| Crystal | Case | Functional | Remark | Result |
|---|---|---|---|---|
| γ-InSe:Si (R3m) with 3.12% of In replaced by Si (5.3 × 10^20 cm^-3) | no SOC, bulk layered, periodic neutral dopants at the undoped r2SCAN+rVV10 lattice constants, 3m site beside 3 Se and 1 In, upper half of the layer in z | r2SCAN on r2SCAN+rVV10 geometries | not checked against measurements; another form is close in energy, and other methods may prefer it | band velocity relative to the undoped band's (corrected for the array's band folding, at the Fermi surface) 0.92; spectral weight kept by the unfolded band (at the Fermi surface) 93 %; share of the band on Si (at the Fermi surface) 2.6 %; share of the band on the replaced atom before doping (at the Fermi surface) 1.3 % |
| H_i in low-density a-InGaZnO₄ (ρ = 4.75 g/cm³) | site-averaged | DD-PBE0 + transition-state theory with r2SCAN prefactors | a learned potential made the glass; not checked against measurements; leaves out hops that are too fast for the theory, which lowers the mean | log10 of the lowest-barrier hop's rate per second (charge +1, the proton moves to another O, at 250 °C) 5.8; log10 of the lowest-barrier hop's rate per second (charge +1, the proton moves to another O, at 400 °C) 7.4 |